* (100)-oriented tetragonal Hf-Ag compound HfAg3 surface [P4/nmm, No. 129], 6.4 Å thick layer: HSE06 work function Φ 3.60 eV
* orthorhombic MnRhP (manganese rhodium phosphide) [Pnma, No. 62], (001) surface, 3.5 Å thick layer: HSE06 (remark: doubtful) work function Φ 4.02 eV
* hexagonal CaYS2 (calcium yttrium sulfide) [P6_3/mmc, No. 194], (11-20) surface, 7.7 Å thick layer: HSE06 work function Φ 2.53 eV
* ZrHfS2Te2, Ti(Hf) defect in a sheet, site fraction 1/6: HSE06 work function Φ 4.99 eV
* Si2Te, neutral Si(Te) defect in a sheet, 24-site supercell: PBEsol (remark: doubtful) work function Φ 4.08 eV
* Ti2NbCo3 [Imma], (001) surface, 11.7 Å film: PBEsol work function Φ 4.29 eV
* (110)-oriented monoclinic La-Pd-In compound La2PdIn2 surface [C2/m, No. 12], 11.2 Å thick layer: r²SCAN work function Φ 2.89 eV
* Sc5SbSe5, (100) thin film, about 12 Å thick, orientation given in the ordered crystal's axes, with indium in place of the outermost scandium: PBEsol (remark: doubtful) work function Φ 5.19 eV
* Co-Pt-Ni-Al compound Co2PtNi2Al5, (101) thin film, about 8 Å thick, orientation given in the ordered crystal's axes, with silicon in place of the outermost aluminum: HSE06 (remark: doubtful) work function Φ 4.42 eV
* (10-10)-oriented NiAs-type NbS surface, 16.9 Å thick layer: HSE12s work function Φ 3.99 eV
* trigonal TiMoN2 (titanium molybdenum nitride) [P-3m1, No. 164], (10-10) surface, 4.9 Å thick layer: LDA work function Φ 4.64 eV
* hexagonal HfPdAs (hafnium palladium arsenide) [P-62m, No. 189], (10-10) surface, 17.2 Å thick layer: PBEsol work function Φ 3.81 eV